When the reaction AsH3(g) + H* → AsH2* + H2(g) (exchange with a surface group; the two bonds swap partners) at a surface Si atom that is rebonded to a step on Si(001)-(2×1)-H surface with SB steps (rebonded) (4.73 nm² cell) is calculated with transition-state theory on ωB97M-V//r2SCAN+rVV10 (remark: not checked against measurements; a lower path may exist), the common logarithm of the rate constant in s⁻¹ for the adsorbed reactant to cross the barrier at 800 °C is 0.2. We ran transition-state theory on r2SCAN+rVV10 on the reaction Si2H5* → SiH2* + SiH3* (decomposition of an adsorbed fragment; the group's SiH3 moves to a surface Ge atom that is three or more bonds from its site, and its Si atom bonds to a surface Ge atom that is two bonds from its site) at the two atoms of one dimer (Ge-Si2H5 and Ge-H) on otherwise clean Si(001)-(2×1) with a Ge top layer (2.36 nm² cell) (remark: this method missed its lab check on barriers; a lower path may exist; a state with two lone dangling bonds may have a lower, spin-polarized form) and found that its decadic logarithm of the kinetic constant for passing over the barrier, k in s⁻¹, at 400 °C is -3.9, its decadic logarithm of the kinetic constant for passing over the barrier, k in s⁻¹, at 600 °C is -0.1, its decadic logarithm of the kinetic constant for passing over the barrier, k in s⁻¹, at 800 °C is 2.2 and its decadic logarithm of the kinetic constant for passing over the barrier, k in s⁻¹, at 1000 °C is 3.9. When the reaction O-SiMe2(NMe2)* + H2O → O-SiMe(NMe2)(OH)* + CH4 (co-reactant's ligand exchange; following O-H* + SiMe2(NMe2)2 → O-SiMe2(NMe2)* + HNMe2; the grafted Si is bonded to one O of the surface) on α-cristobalite SiO2(101) with 4.9 single silanols per nm² (1.63 nm² cell) is calculated with transition-state theory on ωB97M-V//r2SCAN+rVV10 with a CCSD(T) cluster correction (remark: r2SCAN+rVV10 missed its lab check on barriers; a higher saddle may lie on the way), the common logarithm of the rate constant in s⁻¹ for the adsorbed reactant to cross the barrier at 300 °C is -9.2 and the common logarithm of the rate constant in s⁻¹ for the adsorbed reactant to cross the barrier at 400 °C is -6.0.